First-principles data

DFT-HSE06 gives Na2Sr3(O2)4 (space group C2/m) a computed min. direct gap of 4.78 eV, a computed Eg^SOC of 4.56 eV, a volumetric mass density of 4.05 g cm⁻³ and a decomposition energy ΔEd (compound minus competing phases) of 27 meV atom⁻¹.
r²SCAN+rVV10 predicts that Rb3NaMg6Sn2O12 (space group C2/m) has a computed min. direct gap of 3.96 eV.
DFT-HSE06 gives Mg3Se2S (space group P6_3/mmc) a computed min. direct gap of 3.58 eV, a volumetric mass density of 3.73 g cm⁻³ and a decomposition energy ΔEd (compound minus competing phases) of 36 meV atom⁻¹.
DFT-HSE06 predicts that CuMg2GaTe4 (space group I-42m) has a computed min. direct gap of 1.94 eV and a computed Eg^SOC of 1.67 eV.